Q: What does HSE06 give for Ca6Sn2O in P-3m1?
A: The calculated band gap is 0.40 eV.

Task: estimate the LDA result for Ni4CuAu in P-3m1 (superlattice period 1 + 1).
Answer: magnetic moment 0.32 μB/atom